{"formula": "electron-induced dipolar dissociation of gaseous CF3O into F⁻ and COF2⁺", "case": "parent molecule: trifluoromethoxy radical", "xc": "B2GP-PLYP-D3(BJ)//ωB97X-D3(BJ)", "remark": "not checked against measurements", "thermochemical threshold at 0 K [eV]": 10.51}